formula	space group	functional	remark	E_form [eV/atom]
MgSn2S3	P-3m1, no. 164	HSE	doubtful: it includes the strain energy of another functional's geometry	-0.68
HfZr3In2	P-3m1, no. 164	revTPSS	doubtful: it includes the strain energy of another functional's geometry	-0.28
Mo2Si	I4/mcm, no. 140	DFT-LDA	-	-0.34
Ag2Sc4BiAsSe4	C222, no. 21	MS0	-	-0.89
CaS2	Immm, no. 71	GGA-PBEsol	-	-1.33
Zn2AlBiO6	R3	HSE	-	-1.60
Cd2Mg3S3Se2	Imm2, no. 44	GGA-PBEsol	-	-1.05
MgIrNi2C	P4/mmm, no. 123	r²SCAN	-	-0.15
Ti2S2SeTe	P3m1	r2SCAN+rVV10+SOC	-	-1.32
MgCd3Te2SSe	Pm, no. 6	GGA-PBEsol	-	-0.62
MgHg2Se2Te	Imm2	GGA-PBEsol	-	-0.45
In2Al2PAs3	P-4m2	r²SCAN	-	-0.50
NaH3N3C3O3Cl	R3m	r²SCAN	-	-0.89
TaRuCoZn	F-43m	DFT-LDA	-	-0.31
Sn2SSe3	Pmn21, no. 31	GGA-PBEsol	doubtful: it includes the strain energy of another functional's geometry	-0.36
Ga5AlN6	P3m1, no. 156	HSE	doubtful: it includes the strain energy of another functional's geometry	-0.75
Cu2SiSe3	Cmc21, no. 36	PET-OMAD-S (machine-learned potential)	-	-0.27
InSiCN	P3m1, no. 156	GGA-PBEsol	-	-0.12
Cs2RbMg3H9	R-3m, no. 166	PET-OMAD-S+D3(BJ) (machine-learned potential)	-	-0.33
In3Ga	Pm-3m	SCAN	-	0.07
K2MgSiS4	I-42m, no. 121	HSE	-	-1.28
Al2InP3	P6322, no. 182	HSE	-	-0.20
NaYRuH6	F-43m, no. 216	HSE	-	-0.63
Sn3Cu2In	P-6m2, no. 187	r²SCAN	-	0.24